{"compound": "the gas-phase dissociation MoOCl(NEt2)⁻ → MoO(NEt2) + Cl⁻", "method": "ωB97M-V//ωB97X-D3(BJ)", "remark": "not checked against measurements", "dissociation energy at 0 K [eV]": 2.31}